DFT results

CoSi₂(111) (bare, Si-Co-Si termination), surface Si atom (bonded to 2 Co and 2 Si, and to F of the adsorbate; level with the adsorbate-free surface's top heavy atom) beside reacted F2 (split into 2 × F (on Si)), adsorbed at a surface density of 0.91 × 10¹⁴ per cm² by r2SCAN+rVV10 (remark: other products may be lower) → minimum bond distance r_min(Si–Co) 2.22 Å, longest Si-Co bond distance 2.24 Å, shortest Si–Si bond 2.56 Å, maximum bond distance r_max(Si–Si) 2.59 Å, r(Si_surf–F_ads) 1.60 Å